r2SCAN+SOC run on Ni2AsSb in P-6m2, no. 187, pressure: 6 GPa finished: calculated energy band gap = 0.00 eV
PBE0@PBE run on InGa3Se2S2 in P3m1, +3% uniaxial strain along [1-100], other dimensions held finished: calculated energy band gap = 2.08 eV
DFT-PBE run on WC-type MoN in P-6m2, +1% uniaxial strain along [1-100] finished: calculated energy band gap = 0.00 eV; vs lab value: unstrained MoN (hexagonal, ordered, P63mc): band gap = 0 eV (a metal, no gap)
DFT-PBE run on Au3Be4Mg in R3, no. 146 finished: calculated energy band gap = 0.00 eV
WC run on Ir4GdMg in F-43m, no. 216 finished: calculated energy band gap = 0.00 eV
DFT-HSE06 run on InGaPSb in R3m, no. 160 finished: calculated energy band gap = 0.76 eV
DFT-HSE06 run on MgPb4Se3Te2 in R3m, no. 160 finished: calculated energy band gap = 0.88 eV
DFT-HSE06 run on hafnium germanate (HfGeO4) in P-4m2, no. 115, at the lattice parameters of HfTiO4 finished: calculated energy band gap = 2.23 eV